Calculated properties

HSE06 predicts that a (101)-oriented surface of chalcopyrite ZnSiSb2 (top layer half a plane of Sb, then Zn, Sb and Si, from the bulk band edges) has an E_vac − E_VBM of 4.53 eV.

r2SCAN+rVV10 predicts that a (10-17)-oriented surface of As2Se2S in #166 (top layer Se, then As, from the bulk band edges) has an electron affinity χ of 4.65 eV.